DFT results

DFT-r2SCAN run on Pt2Si (space group I4/mmm), dilute Ir solute finished: Pt-site substitutional solution enthalpy of Ir = -0.89 eV, ΔH_sol(Ir on Pt site) at saturation = -0.07 eV, relaxation volume of Ir on the Pt site = -1.4 Å^3, E_b(Ir_Pt–vacancy) = -0.02 eV